Formula & Symmetry & Case & Functional & Result & experiment \\
\hline
In2O3 & Pnma & - & PBE & E$_{form}$ -1.34 eV atom⁻¹ & In2O3 (Ia-3): formation enthalpy -222.47 kcal/mol, or -1.9294 eV/atom (298 K) \\
CuPt-ordered GaAlAs$_2$ & - & (0001) biaxial strain, ε = +2% & PBE & total energy per atom referenced to zero strain 8.175 meV atom⁻¹; mean in-plane stress (negative in compression) 2.751 GPa & - \\